First-principles data

cubic perovskite strontium chromite (Pm-3m) was studied in r2SCAN+U, where its density equals 5.60 g/cm³ and its states at Fermi level equals 0.57 per eV per atom.